Calculated properties

1. tetragonal (P42/nmc) ZrO2 with Si on 3.12% of the cation sites and uncompensated vacancies on 3.12% of the O sites, stress-free, one quasi-random Zr31SiO62 cell: r²SCAN (remark: not checked against measurements) short lattice constant of the pseudocubic cell 5.080 Å, middle pseudocubic lattice parameter 5.081 Å, longest pseudocubic axis 5.194 Å
2. ZrO<sub>2</sub> in the tetragonal P42/nmc structure with Ga replacing 6.25% of the cations, charge-balanced by vacancies on 1.56% of the O sites, stress-free, one quasi-random Zr30Ga2O63 cell: r2SCAN+rVV10 (remark: not checked against measurements) short lattice constant of the pseudocubic cell 5.070 Å, middle pseudocubic lattice parameter 5.071 Å, longest pseudocubic axis 5.189 Å
3. antipolar Pbca phase of ZrO<sub>2</sub> with Lu substituted on 6.25% of the cation sites and 1.56% of the O sites vacant for charge compensation, stress-free, one quasi-random Zr30Lu2O63 cell: LDA (remark: not checked against measurements) short lattice constant of the pseudocubic cell 4.997 Å, middle pseudocubic lattice parameter 5.054 Å, longest pseudocubic axis 5.215 Å
4. antipolar Pbca phase of Hf<sub>0.5</sub>Zr<sub>0.5</sub>O<sub>2</sub> with Ca substituted on 3.12% of the cation sites and 1.56% of the O sites vacant for charge compensation, clamped to the polar phase's (001) plane at +1% biaxial strain, in its own lowest orientation, one quasi-random Zr16Hf15CaO63 cell: GGA-PBEsol (remark: not checked against measurements) short lattice constant of the pseudocubic cell 4.982 Å, middle pseudocubic lattice parameter 5.089 Å, longest pseudocubic axis 5.297 Å